First-principles data

crystal & symmetry & system & method & remark & result & expt. \\
\hline
GaVO₃ & P6₃/mmc & - & r2SCAN+U & the magnetic order is undecided & maximum local magnetic moment 1.62 μ_B; magnetization 0.45 T; lowest energy among non-FM spin configurations, referenced to FM 0.0 meV per magnetic atom & - \\
Zn₂Ge₂AsP₃ & C2 & - & r²SCAN & - & mean atomic volume 20.5 Å³ per atom & - \\
BaRhHf7O16 & P1 & - & r2SCAN0 & - & calculated bandgap energy 4.27 eV & - \\
Ra₅V₃O₁₂F(0001) slab & P6₃/m & - & r2SCAN+rVV10 & the crystal distorts in a learned potential & semi-local DFT electron affinity (EA) 1.09 eV; ionization potential (semilocal DFT) 5.47 eV & - \\
Ag2SiP2 & I-42d & - & a calculation of effective masses (r2SCAN on HSE06's structure, without spin-orbit coupling) & - & energy separation between the VBM and the opposite-spin valence band edge 0.00 eV & - \\
dolomite-type MgSn(BO₃)₂ & - & - & r2SCAN+U, scaled to measurement & - & Mn²⁺ emission energy (r2SCAN+U) 1.94 eV & - \\
Sc6Sn2O & P-3m1 & - & r²SCAN & - & B0 85 GPa & - \\
CaMg₃Cd₈Te₁₂ & P1 & - & HSEsol & - & calculated bandgap energy 2.07 eV & - \\
Li₂GeOS₂ & Cmc2₁ & - & r²SCAN & - & net magnetic moment μ 0.00 μ_B/atom & - \\
CdZn4Te5 & P3m1 & neutral Zn vacancy, Zn-rich & r²SCAN & - & formation energy E_f 2.15 eV & - \\
c-indium oxide & - & gap: HSE06, wavelength: 589, thickness: 500 & r2SCAN with independent particles and HSE06's gap & - & spread in the absorption edge across light polarizations 0.00 eV; optical absorption coefficient α at 589 nm 0.00 per μm; maximum theoretical power conversion efficiency (PCE) of a solar absorber layer 500 nm thick 2.2 %; electronic contribution to the relative permittivity at the independent-particle level 3.96 & electronic permittivity = 4.5 \\
ZnSnAsP & I2₁2₁2₁ & - & r²SCAN & - & net magnetic moment μ 0.00 μ_B/atom & - \\
RbNa2NbO4 & I-42m & - & HSE & - & calculated min. direct gap 5.86 eV & - \\
Bi2Te2O5(TeO3)2 & P21/c & - & r²SCAN & - & formation energy -1.17 eV/atom & - \\
Sc₃N₂(001) slab & C2/m & - & r²SCAN & - & WF 3.22 eV & - \\
BaS4O13 & C2/c & - & an optimally tuned hybrid (PBE-based) & - & tuned short-range Fock exchange fraction α 38.5 %; spread of the Wannier function used for tuning 1.80 Å² & - \\
Cd₂Ge₂AsP₃(11-1) slab & C2 & - & r2SCAN+rVV10 & - & γ_surf 0.81 J/m² & - \\
Li₅InSe₄ & Pmmn & - & r²SCAN & - & r2SCAN high-frequency relative permittivity 4.40 & - \\
strontium peroxide & I4/mmm & nitrogen incorporated on the oxygen sublattice & r2SCAN, against HSE06's band edges & - & position of the defect's donor level below E_CBM 3.50 eV; min(ET − EV, EC − ET) for the deepest defect level 1.89 eV; acceptor energy level EA measured from the top of the valence band 2.79 eV; classical capture barrier 0.40 eV; acceptor-related emission peak energy 1.46 eV & - \\
TiFeB₃ & Cmcm & - & r²SCAN & - & shear modulus of elasticity 221 GPa; elastic modulus (E) 506 GPa & - \\
YSc₂Si₄ & Immm & - & r²SCAN & - & B0 104 GPa & - \\
NiIrSb₆ & C2/m & - & r2SCAN+rVV10 & - & shear modulus of elasticity 51 GPa; elastic modulus (E) 129 GPa & - \\
Zn3Al2Te6 & C2 & neutral Al vacancy & r2SCAN+rVV10 & - & change in net spin moment caused by a single vacancy 1 μ_B & - \\
Ni₂MnGa & I4/mmm & - & r²SCAN & - & theoretical density 8.34 g/cm^3; decomposition energy (negative if stable) -37 meV per atom; density of states at the Fermi level 0.35 per eV per atom & Ni2MnGa (cubic austenite, Fm-3m): density = 8.1 g/cm³ (single crystal, composition close to stoichiometric) \\
ZrWAl6 & P4/mmm & - & r²SCAN & - & B0 132 GPa & - \\
NiRh₁₄(001) slab & P4₂/mnm & - & r²SCAN & - & γ_surf 1.97 J/m² & - \\
Y₆TeO₁₂ & R-3 & - & r²SCAN & - & theoretical density 5.49 g/cm^3; decomposition energy (negative if stable) -42 meV per atom; atomization energy per atom 6.62 eV/atom & - \\
Hf2CuAs & P21/m & (012) surface & r2SCAN+rVV10 & - & WF 4.03 eV & - \\
Ba₂Mg₁₆Ga & C2/m & - & r²SCAN & - & formation energy -0.10 eV/atom & - \\
Ag₂PbGeS₄ & Ama2 & - & DD-r2SCANH with spin-orbit coupling & - & calculated bandgap energy 1.98 eV & band gap = 1.68 eV (orthorhombic) \\
La₂Ta₂(TeO₄)(PO₄)₄(SO₄) & P1 & - & HSEsol & - & net magnetic moment μ 0.00 μ_B/atom & - \\
CsY₂CuS₄ & Cmcm & - & DD-RSH-CAM with spin-orbit coupling & - & offset of the lowest direct gap above the band gap calculated with DD-RSH-CAM 0.06 eV & - \\